Calculations on Ti6Mo2Al3Co (Cmmm) with r²SCAN yield an average distance between Co and its 8 nearest neighbours of 2.666 Å.

With r²SCAN, we obtain for TiWCo5RuAl4 (Pmmm) an average distance between Co and its 8 nearest neighbours of 2.525 Å.

Calculations on orthorhombic Co4 Fe1 Si3 (Cmmm) with GGA-PBEsol yield an average distance between Co and its 8 nearest neighbours of 2.411 Å.

Calculations on orthorhombic Co1 Pt1 Sn8 (C222) with r²SCAN yield an average distance between Co and its 8 nearest neighbours of 2.686 Å.